- Zn2SeBr2 (Cmc21): derived from a calculation of effective masses (r2SCAN on HSE06+D3's structure, without spin-orbit coupling) r2SCAN-calculated average conduction-band effective mass parallel to the layers 0.23 m0